Computed values

| formula | space group | case | method | remark | surface energy [J/m^2] | experiment |
|---|---|---|---|---|---|---|
| stishovite (SiO2) | P42/mnm | (110) surface, 15.0 Å film | DFT-PBE | - | 1.09 | SiO2 (amorphous): mean surface energy = 0.26 J/m² (296 K, total surface energy (enthalpy), heat of solution) |
| IPZn2 | #156 | (11-20) face, 8.1 Å film | PET-OMat-S (machine-learned potential) | - | 0.21 | - |
| PVZr | #62 | (001) face, 11.7 Å film | PET-MAD-S 1.6 (machine-learned potential) | - | 2.44 | - |
| trigonal Te | P3121 | (10-11) surface, 12.6 Å film | DFT-PBE | doubtful: the cells may differ in a second way, such as a distortion that only some of them made, so their differences needn't come from the stated change | 0.26 | - |
| BaHfLa2O6 | #14 | (001) face, 13.1 Å film | SevenNet-l3i5+D3(BJ) (machine-learned potential) | - | 1.20 | - |
| Al2Cu | #164 | (11-20) face, 7.1 Å film | EAM (force field) | - | 1.26 | - |
| Cu | Fm-3m | (111) surface, 8.3 Å film | DFT-PBEsol | - | 1.60 | Cu (Fm-3m): mean surface energy = 1.78 J/m² |
| rock-salt hafnium(IV) carbide | #225 | (001) face, 4.7 Å film | RPBE | doubtful: it includes the strain energy of another functional's geometry | 1.77 | HfC (phase not stated): mean surface energy = 1.825 J/m² (1773 K, multiphase equilibrium) |
| AuLaSb2 | #129 | (100) face, 4.4 Å film | DFT-PBEsol | doubtful: it includes the strain energy of another functional's geometry | 0.96 | - |
| AlBiInSb | #160 | (11-20) face, 4.6 Å film | PBE+D3(BJ) | - | 0.50 | - |
| θ-TaN | P-6m2 | (11-20) surface, 8.9 Å film | PET-OMat-S (machine-learned potential) | - | 2.58 | - |
| titanium(IV) oxide(B) | - | (110) face, 3.6 Å film | DFT-PBE | - | 0.47 | TiO2 (rutile, P42/mnm): mean surface energy = 2.2 J/m² (calorimetry) |
| CoFe4 | #12 | (100) face, 11.4 Å film | DFT-PBEsol | - | 3.02 | - |
| L12 LaPd3 | Pm-3m | (111) surface, 9.6 Å film | rev-vdW-DF2 | doubtful: it includes the strain energy of another functional's geometry | 1.37 | - |
| CdHgSTe | #160 | (11-20) face, 4.4 Å film | DFT-PBEsol | - | 0.18 | - |
| Be3SSe2TeZn | #8 | (010) face, 11.4 Å film | DFT-PBE | - | 0.60 | - |